Sr-doped layered hexagonal Zn0.67Mg0.33O (8.33% of cation sites, layers held flat), zero pressure, one Zn28Mg16Sr4O48 SQS / r2SCAN+rVV10 / effective coordination number of Zn: 4.5 / mean bond length of Zn: 2.042 Å / effective coordination number of Mg: 4.6 / mean bond length of Mg: 2.040 Å / effective coordination number of Sr: 4.9 / mean bond length of Sr: 2.327 Å
layered hexagonal (held flat) ZnO with Mg on 50% of the cation sites, clamped to the wurtzite phase's (0001) plane at -1% biaxial strain, one quasi-random Zn24Mg24O48 cell / r2SCAN+rVV10 / effective coordination number of Zn: 3.2 / mean bond length of Zn: 1.870 Å / effective coordination number of Mg: 3.7 / mean bond length of Mg: 1.896 Å / effective coordination number of O: 3.4 / mean bond length of O: 1.882 Å
Hf0.5Zr0.5O2 (polar orthorhombic Pca2₁) doped with Zn on 3.12% of the cation sublattice and charge-balanced by vacancies on 1.56% of O sites, (001) film, +2% epitaxial strain, one Zr16Hf15ZnO63 SQS supercell / r2SCAN+rVV10 / effective coordination number of Zn: 5.0 / mean bond length of Zn: 2.085 Å / effective coordination number of Hf: 6.5 / mean bond length of Hf: 2.138 Å / effective coordination number of Zr: 6.5 / mean bond length of Zr: 2.153 Å
halite-type Zn0.67Mg0.33O with beryllium replacing 8.33% of the host cations, zero pressure, one Zn28Mg16Be4O48 SQS / r2SCAN+rVV10 / effective coordination number of Zn: 5.8 / mean bond length of Zn: 2.117 Å / effective coordination number of Mg: 5.9 / mean bond length of Mg: 2.095 Å / effective coordination number of Be: 3.0 / mean bond length of Be: 1.612 Å